Crystal & Space group & System & Method & Result \\
\hline
Sn$_2$Ge$_5$C & Cmm2 & +1.6% biaxial strain in the (100) plane & DFT (PBEsol) & density of states within about 0.2 eV of the Fermi level 0.195 states/eV per atom; energy relative to the unstrained cell 4.253 meV/atom; mean in-plane stress, positive in tension 1.730 GPa \\
MnFe$_3$ & P6$_3$/mmc & - & r2SCAN meta-GGA & density of states within about 0.2 eV of the Fermi level 0.672 states/eV per atom; spin polarisation near the Fermi level -57.97 %; largest spin moment on one atom 3.810 μB \\